Computed values

Calculations on an O atom (bonded to 2 In and 2 Ga at 1.84 to 2.30 Å) in amorphous oxide with a metal composition of In:Ga:Zn = 2:3:1 (defect-free, melt-quenched sample 8) with r2SCAN meta-GGA (remark: such values missed their lab check; a learned potential made the glass; the sign means little, as η is near 1) yield a nuclear quadrupole coupling constant C_Q of ¹⁷O of 3.35 MHz and an EFG asymmetry parameter η of 0.94.